- GdCo3Ni2 [Cmmm]: rSCAN (remark: not the ground state) net moment 2.1 μB/atom
- CoNi2(0001) [P-3m1], film 12.0 angstroms in thickness: vdW-DF net moment 1.0 μB/atom
- CoFe, (110) surface slab, roughly 8 Å in thickness, outermost Fe sites occupied by Ti: RPBE (remark: doubtful) net moment 1.1 μB/atom
- LiFeAs [P4/nmm]: r2SCAN meta-GGA net moment 0.7 μB/atom
- CaMgNi4O8 [I-4]: DFT (PBE) net moment 0.3 μB/atom
- cerium monotelluride, (001) surface slab, roughly 12 Å in thickness, outermost Te sites occupied by N: DFT (PBEsol) net moment 0.5 μB/atom
- L12 Fe3Ge(111), film 8.3 angstroms in thickness: revPBE net moment 1.7 μB/atom
- rutile vanadium dioxide(001), film 4.2 angstroms in thickness: r2SCAN meta-GGA net moment 0.1 μB/atom
- Bh CoPt(11-20), film 6.7 angstroms in thickness: DFT (PBEsol) net moment 1.2 μB/atom
- AgCrTe2(11-20) [R3m], film 4.1 angstroms in thickness: DFT-LDA net moment 0.8 μB/atom
- cobalt ferrite [Fd-3m]: LDA (VWN) net moment 0.7 μB/atom; vs experiment: saturation moment per atom = 0.529 μB (inverse spinel, extrapolated to 0 K)
- TaMnGe4 [C2/m]: DFT (PBEsol) net moment 0.2 μB/atom
- MoFeCuMg(110) [P4mm], film 3.7 angstroms in thickness: DFT (PBEsol) net moment 0.7 μB/atom
- MnCoAl2 [P4/mmm], (110) surface, 5.9 Å film: DFT (PBEsol) net moment 0.8 μB/atom
- MgCoO2(100) [Pmn2_1], film 9.8 angstroms in thickness: r2SCAN meta-GGA (remark: not the ground state) net moment 0.8 μB/atom
- TaTi3 [Fm-3m]: DFT (PBEsol) net moment 0.0 μB/atom
- PtRhCo4Ni2Al8 [I4/mmm]: DFT-LDA net moment 0.1 μB/atom
- alpha-CuV2O6 [P-1], (100) surface, 6.7 Å film: DFT-LDA (remark: doubtful) net moment 0.1 μB/atom
- fcc nickel(311), film 8.3 angstroms in thickness: DFT (PBE) net moment 0.7 μB/atom
- CuMnAs(100) [P4/nmm], film 8.9 angstroms in thickness: DFT (PBE) (remark: not the ground state) net moment 1.0 μB/atom
- dicobalt boride(101) [I4/mcm], film 6.4 angstroms in thickness: DFT (PBEsol) net moment 0.7 μB/atom
- Y4Ti3NiO12 [P-1]: r2SCAN+rVV10 (remark: not the ground state) net moment 0.2 μB/atom
- α-dicobalt silicide(100), film 4.8 angstroms in thickness: r2SCAN meta-GGA net moment 0.9 μB/atom
- α-iron(111), film 5.6 angstroms in thickness: RPBE net moment 2.4 μB/atom
- GdLi [Pm-3m]: PW91 net moment 4.1 μB/atom
- ScTaFeCo(110) [P4mm], film 8.7 angstroms in thickness: DFT (PBE) net moment 0.0 μB/atom
- BaCoMnGe2 [Fdd2]: DFT (PBE) (remark: doubtful) net moment 0.4 μB/atom
- dimanganese antimonide(100) [P4/nmm], film 7.7 angstroms in thickness: DFT (PBE) (remark: not the ground state) net moment 1.9 μB/atom
- fcc cobalt(001), film 6.9 angstroms in thickness: WC net moment 1.7 μB/atom
- YMn6Sn3SiGe2 [P-6m2]: DFT (PBEsol) net moment 0.9 μB/atom
- CoMnCTe [Pmn2_1]: DFT (PBEsol) net moment 0.6 μB/atom
- CoAgCu [P21/m], (010) surface, 5.4 Å film: DFT (PBE) net moment 0.6 μB/atom